DFT results

Within r²SCAN, an ordered alloy with Bi on 1 of 8 P sites in InP (F-43m) (neutral In8P7Bi cell of symmetry F-43m, in shear on (111) along [11-2], other stresses relaxed) is found to have a τ_true at shear strain γ = 21% of 3.27 GPa, a τ_true at shear strain γ = 22.8% of 3.36 GPa, a τ_true at shear strain γ = 24.5% of 3.43 GPa, a τ_true at shear strain γ = 26.2% of 3.47 GPa, a τ_true at shear strain γ = 28% of 3.42 GPa and a τ_true at shear strain γ = 31.5% of 3.34 GPa.